DFT results

| compound | space group | system | method | remark | result |
|---|---|---|---|---|---|
| a free-standing (100) film of 6 cation layers cut from polar orthorhombic (Pca21) ZrO2 | - | polar axis c, with 1 HCl taken up on each face per 26 Å² cell | LDA on r2SCAN+rVV10 geometries | not checked against measurements | specific surface energy (mean of both faces, relative to the crystal and free HCl at 0 K) 0.44 J/m2; total energy referenced to the bulk monoclinic (P21/c) crystal and isolated HCl molecules at T = 0 K 158.7 meV per cation; bulk energy of the parent phase with respect to monoclinic P21/c bulk 40.1 meV per cation; mean HCl uptake energy per molecule, relative to the adsorbate-free film (negative if downhill) -2.079 eV |
| monolayer GeS in the SnS structure | - | in a form with no polar shift, on the polar form's lattice | r²SCAN | not checked against measurements | ΔE vs. the polar structure 1006.83 meV per 4-atom cell |
| Si–Si bond oxidation in Si(SiH$_3$)$_2$F-SiH$_3$ (Si cluster model) by aqueous HO$_2$⁻ | - | 3 further explicit waters, etchant at 1 mol/L, multistep oxidation | ωB97M-V/SMD//B3LYP-D4 | this method missed its lab check; no saddle was found, so a constrained structure stands in for it | activation free energy from the separated reactants to the first transition state (Si–O bond formation) at 25 °C 19.6 kJ/mol |
| alpha-Al2O3 | R-3c | interstitial O next to interstitial O, charge +2, spin 1, about C1 symmetry, nucleus: O with 1 O at 1.31 Å and 1 Al at 1.80 Å, part of the defect, 2.67 Å from the atom with the most spin | DD-PBE0 on HSE06 geometries | - | ¹⁷O isotropic hyperfine coupling constant -17.9 MHz; A$_{dip}$(¹⁷O) (A∥ = A$_{iso}$ + 2A_dip) -32.6 MHz; electric quadrupole interaction constant eQV_zz/h of O-17 -15.4 MHz; N↑ − N↓ in the atom's Voronoi cell 0.342 electrons |
| InF$_3$(01$\bar{1}$2) surface | - | reaction In* + F* + Ga(NMe2)3(g) → In(NMe2)* + GaF(NMe2)2(g) at a top In atom (originally bonded to 6 F), 1.17 nm² cell | r2SCAN+rVV10 | not checked against measurements | reaction energy ΔE for taking up the ligand -0.45 eV |
| substitutional F on the O site in amorphous In-Ga-O (In:Ga = 3:1) | - | at an O site originally bonded to In at 2.14 Å, In at 2.19 Å, In at 2.28 Å | r²SCAN | a learned potential made the glass; not checked against measurements; one site in one model | reaction energy ΔE for V_O (charge 0) + ½F$_2$ → filled site (charge +1) with E$_F$ at the conduction band minimum (negative if favourable) -5.32 eV; reaction energy ΔE for V_O (charge +2) + ½F$_2$ → filled site (charge +1) with E$_F$ at the conduction band minimum (negative if favourable) -4.65 eV |
| amorphous In-Ga-Zn oxide (In:Ga:Zn = 1:1:2) | - | Ga atom (bonded to 4 O; 3.68 Å from the defect) at interstitial H (charge -1; as a hydroxyl; nearest metals Zn at 2.4 Å, Ga at 2.6 Å, Ga at 2.7 Å, Zn at 3.0 Å and Ga at 3.0 Å) | r²SCAN | such values missed their lab check; a learned potential made the glass; metals trap two of the electrons, and in HSE06 such forms are almost never as stable as charge +1 | C_Q(⁷¹Ga) 9.2 MHz; EFG tensor asymmetry 0.56 |
| 180° ferroelectric domain wall parallel to (010) in the polar orthorhombic (Pca2_1) phase of HfO$_2$ | - | with the tetragonal pattern reversed and the polar layers in register, which is locally Pbca, at -1% biaxial strain across the polar axis | HSE06 on r2SCAN+rVV10 geometries | not checked against measurements | computed energy gap (of a single domain, on the supercell's k-mesh) 6.13 eV; computed energy gap (with the walls, on the supercell's k-mesh) 6.05 eV; ΔE$_v$ (relative to single domain) -0.01 eV; E$_c$ − E$_c$(single domain) -0.09 eV |
| amorphous indium gallium oxide with an atomic In:Ga ratio of 2:1 | - | In atom (bonded to 6 O at 2.12 to 2.24 Å), defect-free, quenched sample 2 | r²SCAN | such values missed their lab check, which had only other elements; a learned potential made the glass; the sign means little, as η is near 1 | C_Q(¹¹⁵In) 136 MHz; EFG tensor asymmetry 0.95 |
| a-InGaZnO$_4$ cooled at a rate of 270 × 10¹² K/s | - | nearest metal to an H on metal at an O vacancy holding one H (charge -1; with two electrons trapped on metals) | r²SCAN | such values missed their lab check; a learned potential made the glass; most sites may ionize in a larger cell; most sites include a lasting rearrangement of the glass; most sites are probably less stable than at charge +1 | mean abs(C_Q) of ⁶⁷Zn for 7 sites with Zn as that atom 25.3 MHz; min abs(C_Q) of ⁶⁷Zn over 7 sites where the atom is Zn 16.8 MHz; highest absolute value of C_Q(⁶⁷Zn) across 7 Zn-occupied sites 43.6 MHz; 1σ scatter of absolute ⁶⁷Zn C_Q values over 7 sites occupied by Zn 10.0 MHz |
| zinc-blende InAs | - | Er on In's site, neutral, 1e20 defects/cm³ | HSE06 (partly with r2SCAN force constants) + T-matrix and Boltzmann transport | the same calculation in r2SCAN missed its lab check | lattice thermal conductivity reduction at 300 K 46 %; thermal resistivity increment ΔW (300 K) 31 m K/kW |
| gaseous SiBrI3⁻ | - | doublet, anion of: bromotriiodosilane | ωB97X-D3(BJ) | - | maximum bond angle θ(I-Si-I) 145 ° |
| Zr$_3$NiO (zirconium nickel oxide) | Cmcm | r2SCAN structure, axes a < c < b | LAK | - | G/A (ballistic) across (111) 0.533 ×10¹⁵ S/m² |
| amorphous mixed oxide of indium, gallium and zinc in the atomic proportions 1:3:6 | - | In atom (neighbours O at 2.07, 2.10, 2.15, 2.19 and 2.31 Å; nearest metal Ga at 3.18 Å; 5.01 Å from the defect) at an O vacancy (charge +1; the missing O was bonded to 1 Ga and 3 Zn; nearest metals Ga at 1.8 Å, Zn at 1.9 Å, Zn at 2.3 Å, Zn at 2.7 Å and Zn at 3.0 Å) | r²SCAN | a learned potential made the glass; this form is never the stable one in HSE06 | s-channel spin population in the atom's projector augmented-wave sphere 0.002 electrons; p-electron spin moment of the atom within its PAW sphere 0.001 electrons; n$_d$↑ − n$_d$↓ in the atom's PAW sphere 0.001 electrons |
| breaking of the Ga-P bond in a cluster model of GaP, Ga(OH)$_2$(H$_2$O)-PH$_2$, on reaction with HF$_2$⁻ in the aqueous phase | - | 3 further explicit waters, etchant at 1 mol/L, a path on which the metal first binds the new group | ωB97M-V/SMD//B3LYP-D4 | this method missed its lab check; includes the metal's uptake of water; the metal may hold too few waters | complexation free energy at 25 °C (reactant complex minus separated reactants) -5.6 kJ/mol; ΔG‡(TS1) vs. separated reactants (Ga–F formation + H transfer, 25 °C) 25.6 kJ/mol; Gibbs energy change at 25 °C from the separated reactants to the first intermediate (bond uncleaved, metal bearing a new group other than water) -22.6 kJ/mol; ΔG‡(TS2, H transfer) measured from the separated reactants at 25 °C 35.1 kJ/mol; ΔG(separated reactants → Int2) at 25 °C, with the bond still intact and a new ligand other than water on the metal -4.8 kJ/mol; Gibbs energy ΔG of the post-reactive complex relative to the reactants at infinite separation (25 °C) -46.1 kJ/mol |
| gaseous CuCl2⁻ | - | singlet, anion of: copper dichloride | ωB97X-D3(BJ) | - | Cu(center)–Cl(ligand) distance 2.145 Å; Cl–Cu–Cl interatomic angle 180 ° |